DFT results

We ran DFT-PBEsol on BaAl<sub>2</sub>RuO<sub>6</sub> in P2<sub>1</sub>/m and found that its avg. NN distance at the Ru site (4 neighbors) is 1.879 angstrom.